DFT results

- CsRb2CaBr5 (Immm): r2SCAN+rVV10 electron density of states mass 0.41 m_e, effective density of conduction states at 300 K 6.5e+18 per cm³, distance to the next conduction band 0.87 eV, hole mass 2.0 m_e, hole density of states mass 7.7 m_e, effective density of valence states at 300 K 5.4e+20 per cm³
- Sc4RhIn (F-43m): r²SCAN theoretical band gap 0.00 eV
- C11H13ClN2O (P-1): r2SCAN+rVV10 mean Bader basin volume (C) 10.1 Å³, mean Bader basin volume (H) 5.7 Å³, mean Bader basin volume (O) 16.6 Å³, mean Bader basin volume (N) 10.8 Å³, mean Bader basin volume (Cl) 35.0 Å³
- YSc2B6 (P6/mmm): r²SCAN volume 10.8 Å³ per atom
- C7H11N3O3 (P-1): r2SCAN+rVV10 electron density of states mass 5.6 m_e, effective density of conduction states at 300 K 3.4e+20 per cm³, distance to the next conduction band 0.10 eV, hole mass 7.1 m_e, hole density of states mass 6.0 m_e, effective density of valence states at 300 K 3.7e+20 per cm³
- Ba5Ru3O12 (Pnma): r²SCAN volume 15.9 Å³ per atom
- Sc3NiZn (Cmcm): r²SCAN resistivity times mean free path along worst axis 44.8 ×10⁻¹⁶ Ω m²
- RbCeS2 (R-3m): r2SCAN+rVV10 quadrupole coupling size (S) 0.495 MHz, highest NQR line (S) 0.247 MHz